Hf<sub>3</sub>ZrO<sub>8</sub> in P-4m2, using the Hf<sub>3</sub>TiO<sub>8</sub> cell parameters / r²SCAN / mean nearest-neighbour (NN) spacing: 2.047 Å / average of the 4 shortest interatomic distances from the Zr site: 2.057 Å
GeTe in P63/mmc / HSE12s / calculated electronic band gap: 0.00 eV; vs experiment: GeTe (R3m): optical gap = 0.8 eV (crystalline, approximate absorption edge, probably Burstein-shifted above the true gap)
Mg<sub>3</sub>CdHf<sub>4</sub>Ni<sub>6</sub> in Pm / PET-OMat-S (machine-learned potential) / lowest q = 0 optical phonon frequency ν<sub>opt</sub> (minus sign if imaginary): 62.25 cm^-1
MgHgZnS<sub>3</sub> in P3m1 / PBE0 / calculated electronic band gap: 2.52 eV
Pb<sub>2</sub>Zn<sub>3</sub>S<sub>4</sub>Se in R3m / PET-MAD-S 1.6 (machine-learned potential) (remark: without LO-TO splitting) / highest phonon wavenumber at q = 0 (without LO–TO splitting): 321 cm^-1
Au<sub>6</sub>In<sub>5</sub> in C2/m, ε_[100] = -3%, uniaxial / HSE06 / density of electronic states g(E) within roughly 0.4 eV on either side of the Fermi level: 0.280 states/eV per atom / strain energy: 4.533 meV atom⁻¹ / axial stress under uniaxial loading (tensile positive): -2.402 GPa
Cs<sub>2</sub>Rb<sub>2</sub>AgAuP<sub>2</sub> in C2, +1.2% shear deformation between [010] and [100] / PET-OMat-S+D3(BJ) (machine-learned potential) / strain energy: 0.038 meV atom⁻¹ / tangential stress: 0.040 GPa
Cs<sub>2</sub>CaZn<sub>2</sub>S<sub>4</sub> in C2/m, uniaxial strain ∥ [010]: +2%, transverse dimensions constant / PBEsol / CBM effective mass: 0.28 m_e
In<sub>2</sub>Ga<sub>3</sub>As<sub>2</sub>Bi<sub>3</sub> in Imm2, -1.5% biaxial strain parallel to (001) / LDA / density of electronic states g(E) within roughly 0.2 eV on either side of the Fermi level: 0.112 states/eV per atom
C<sub>10</sub>H<sub>4</sub>F<sub>2</sub>O<sub>2</sub>S in Pnma / rVV10 / bulk modulus B: 15 GPa
B8 barium oxide, at 4 GPa / DD-PBE0 / calculated electronic band gap: 4.25 eV; vs experiment: BaO (rocksalt, Fm-3m) at ambient pressure: band gap = 4.0 eV
CsCl-type SrSe in Pm-3m / LDA / harmonic average of the effective mass of holes over crystal directions: 0.311 m_e
FePd<sub>2</sub>PtNi<sub>4</sub> in Pmmm / PBEsol (remark: without LO-TO splitting) / highest phonon wavenumber at q = 0 (without LO–TO splitting): 273 cm^-1
NiCuAl2 in P4/mmm / PET-OMat-S (machine-learned potential) (remark: without LO-TO splitting) / highest phonon wavenumber at q = 0 (without LO–TO splitting): 346 cm^-1
Na<sub>2</sub>PtC<sub>6</sub>N<sub>6</sub> in P-31m, +0.5% biaxial strain parallel to (0001) / r²SCAN (remark: doubtful) / harmonic average of the effective mass of holes over crystal directions: 3.117 m_e
MgZn<sub>2</sub>InGaO<sub>6</sub> in Pm / PBEsol / CBM effective mass: 0.20 m_e